| Formula | Symmetry | Case | Functional | Result |
|---|---|---|---|---|
| monoclinic AgCuGeSe3 | Cc | (0 1 0) facet, 6.0 Å film | r²SCAN | mean nearest-neighbor separation 2.392 Å; distance between the top and bottom atomic planes of the slab 4.771 Å; minimum distance between any two atoms 2.323 Å |
| rhombohedral PtAuBi2 | R-3m | (11-20) facet, 6.0 Å film | r²SCAN | mean nearest-neighbor separation 2.795 Å; distance between the top and bottom atomic planes of the slab 4.028 Å; minimum distance between any two atoms 2.735 Å |
| monoclinic Sb2SSeI2 | Pm | free-standing 2D crystal, 1 layer | rVV10 | mean nearest-neighbor separation 2.848 Å; thickness between the outermost atoms 4.208 Å; a-axis length 4.163 Å; b lattice parameter 7.199 Å |
| GeI2 | R-3m | sheet, 1 layer | r²SCAN+rVV10 | mean nearest-neighbor separation 3.002 Å; thickness between the outermost atoms 3.499 Å; a-axis length 4.225 Å |
| cubic Fr3IrF6 | Fm-3m | (1 1 0) facet, 13.6 Å film | HSE06 | mean nearest-neighbor separation 2.305 Å; distance between the top and bottom atomic planes of the slab 12.57 Å; minimum distance between any two atoms 1.992 Å |
| tetragonal VPdAu | I4mm | (1 1 0) facet, 9.7 Å film | PBEsol | mean nearest-neighbor separation 2.594 Å; distance between the top and bottom atomic planes of the slab 7.990 Å; minimum distance between any two atoms 2.455 Å |
| Sr2SiO4 | P21/m | (110) surface, 7.7 Å film | HSE06 | mean nearest-neighbor separation 1.870 Å; distance between the top and bottom atomic planes of the slab 7.301 Å; minimum distance between any two atoms 1.616 Å |
| monoclinic CaLa2Ru | C2/m | (1 0 0) facet, 18.8 Å film | r²SCAN | mean nearest-neighbor separation 2.885 Å; distance between the top and bottom atomic planes of the slab 16.97 Å; minimum distance between any two atoms 2.627 Å |